Simulation summary

DFT (PBEsol) run on substitutionally S-doped Σ9 (221)[1-10] symmetric tilt boundary in fcc Cu, 1 S per 0.39 nm² of GB, tension ⊥ GB, 0 K, fixed lateral cell, 80-site bicrystal, min. lateral size 5.1 Å, GB–GB distance 12 Å (remark: not checked against measurements; usually a few % past an instability) finished: highest normal stress reached in ideal tensile deformation = 13.4 GPa
DFT (r2SCAN) run on TiN (Fm-3m), ordered alloy with Fe on 1 of 8 Ti sites, neutral Ti7FeN8 cell of symmetry Fm-3m, in tension along [100], other stresses relaxed (remark: not checked against measurements; earlier instabilities weren't tested; the pure host has one before its peak) finished: ideal tensile strength (first maximum of the true stress) = 32.3 GPa, engineering strain at the peak of the tensile stress–strain curve = 15 %, change in ideal tensile strength relative to the pure host = -5.1 %